DFT results

According to r²SCAN, Y2RhIn8 (P4/mmm) has an electrons per atom (filled shells, In 5p) of 2.0 and a band centre from the Fermi level (filled shells, In 5p) of -3.31 eV.

According to r²SCAN+rVV10, C12H16OSe2 (#2) has an electrons per atom (filled shells, Se 4p) of 4.0 and a band centre from the valence band top (filled shells, Se 4p) of -1.96 eV.

According to r²SCAN, Cs3BiO4 (P-1) has an electrons per atom (filled shells, O 2p) of 5.1 and a band centre from the valence band top (filled shells, O 2p) of -1.08 eV.

At the r²SCAN level, K2La(NO3)5·2H2O (#43) shows an electrons per atom (filled shells, K 3p) of 6.0, a band centre from the valence band top (filled shells, K 3p) of -10.96 eV, an electrons per atom (filled shells, La 5d) of 1.1, a band centre from the valence band top (filled shells, La 5d) of -3.53 eV, an electrons per atom (filled shells, La 4f) of 0.2 and a band centre from the valence band top (filled shells, La 4f) of -1.70 eV.

According to r²SCAN+rVV10, K2YPaSe4 (#10) has an electrons per atom (filled shells, Se 4p) of 4.8 and a band centre from the Fermi level (filled shells, Se 4p) of -3.89 eV.

At the r²SCAN level, BiTiNbO6 (P1) shows an electrons per atom (filled shells, Nb 4d) of 2.5, a band centre from the valence band top (filled shells, Nb 4d) of -4.19 eV, an electrons per atom (filled shells, O 2p) of 4.9 and a band centre from the valence band top (filled shells, O 2p) of -2.78 eV.

According to r²SCAN+rVV10, TlHgRuCl6 (#5) has an electrons per atom (filled shells, Tl 6s) of 2.0, a band centre from the valence band top (filled shells, Tl 6s) of -3.94 eV, an electrons per atom (filled shells, Tl 6p) of 0.8, an electrons per atom (filled shells, Hg 5d) of 10, a band centre from the valence band top (filled shells, Hg 5d) of -6.47 eV and an electrons per atom (filled shells, Ru 4d) of 6.5.

At the r²SCAN+rVV10 level, C13H15NO4 (#2) shows an electrons per atom (filled shells, N 2p) of 3.5 and a band centre from the valence band top (filled shells, N 2p) of -3.33 eV.

According to r²SCAN, Cu2In2SeS3 (#5) has an electrons per atom (filled shells, Cu 3d) of 9.8, a band centre from the valence band top (filled shells, Cu 3d) of -1.75 eV, an electrons per atom (filled shells, In 5s) of 1.0, a band centre from the valence band top (filled shells, In 5s) of -7.01 eV, an electrons per atom (filled shells, In 5p) of 1.5 and an electrons per atom (filled shells, Se 4p) of 4.7.

At the r²SCAN level, SrNbSbO6 (#163) shows an electrons per atom (filled shells, Nb 4d) of 2.5, a band centre from the valence band top (filled shells, Nb 4d) of -3.09 eV, an electrons per atom (filled shells, Sb 5s) of 0.7, a band centre from the valence band top (filled shells, Sb 5s) of -7.04 eV, an electrons per atom (filled shells, Sb 5p) of 1.0 and a band centre from the valence band top (filled shells, Sb 5p) of -4.02 eV.

At the r²SCAN level, Ni2AgGa2 (#127) shows an electrons per atom (filled shells, Ga 4p) of 2.5 and a band centre from the Fermi level (filled shells, Ga 4p) of -4.11 eV.

At the r²SCAN level, YZr5N6 (C2/m) shows an electrons per atom (filled shells, Y 4d) of 1.7, a band centre from the Fermi level (filled shells, Y 4d) of -4.34 eV, an electrons per atom (filled shells, Zr 4d) of 2.4, a band centre from the Fermi level (filled shells, Zr 4d) of -4.19 eV, an electrons per atom (filled shells, N 2p) of 4.1 and a band centre from the Fermi level (filled shells, N 2p) of -5.04 eV.

According to r²SCAN+U, Al9CrO12(BO3)2 (#1) has an electrons per atom (filled shells, O 2p) of 5.1 and a band centre from the valence band top (filled shells, O 2p) of -3.76 eV.

At the r²SCAN+rVV10 level, K2Cd2Te2Se (#12) shows an electrons per atom (filled shells, K 3p) of 6.0, a band centre from the valence band top (filled shells, K 3p) of -13.52 eV, an electrons per atom (filled shells, Cd 4d) of 10, a band centre from the valence band top (filled shells, Cd 4d) of -8.17 eV, an electrons per atom (filled shells, Te 5s) of 1.9 and a band centre from the valence band top (filled shells, Te 5s) of -10.33 eV.

At the r²SCAN level, Sr2Ir3PdSi4 (#115) shows an electrons per atom (filled shells, Ir 5d) of 8.2, a band centre from the Fermi level (filled shells, Ir 5d) of -3.23 eV, an electrons per atom (filled shells, Pd 4d) of 9.3, a band centre from the Fermi level (filled shells, Pd 4d) of -4.19 eV, an electrons per atom (filled shells, Si 3p) of 2.9 and a band centre from the Fermi level (filled shells, Si 3p) of -3.89 eV.

At the r²SCAN+rVV10 level, C10H8Br2CdI2N2 (#14) shows an electrons per atom (filled shells, N 2p) of 3.6, a band centre from the valence band top (filled shells, N 2p) of -4.86 eV, an electrons per atom (filled shells, H 1s) of 0.7, a band centre from the valence band top (filled shells, H 1s) of -6.63 eV, an electrons per atom (filled shells, Cd 4d) of 10 and a band centre from the valence band top (filled shells, Cd 4d) of -7.54 eV.